| formula | case | method | remark | E_seg relative to a substitutional site in bulk IrAl (negative if bound) [eV] |
|---|---|---|---|---|
| Σ5 (310)[001] symmetric tilt coincidence-site-lattice boundary in CsCl-type IrAl with S occupying the Ir site | substituting on the most compressed Ir site, one solute atom per 0.85 nm² | r²SCAN | not checked against measurements | -0.71 |